{"formula": "NiCu2", "sg": "C2/m", "case": "on the lattice of PtCu2", "xc": "DFT-r2SCAN", "remark": "without LO-TO splitting", "ω_max(Γ) [cm-1]": 192}
{"formula": "MgLa4Ga", "sg": "P4/mmm, No. 123", "xc": "PET-MAD-S 1.6 (machine-learned potential)", "remark": "without LO-TO splitting", "ω_max(Γ) [cm-1]": 194}